Crystal; Symmetry; Functional; Remark; Energy of mixing from Si3N4 and Ge3N4 in the I-43d structure [meV/atom]
Si5GeN8; I-4; r2SCAN+D3(BJ); doubtful: it includes the strain energy of another functional's geometry; 4.248